Simulation summary

tetragonal Hf₂Zr₂NbN₅ [I4mm, tetragonal] | DFT (PBEsol) | density of states within about 0.2 eV of the Fermi level 0.299 states/eV per atom | shear modulus (Hill average) 165.3 GPa | Young's modulus (Hill average) 415.4 GPa | elastic constant C11 509.1 GPa | elastic constant C12 245.0 GPa | elastic constant C13 110.4 GPa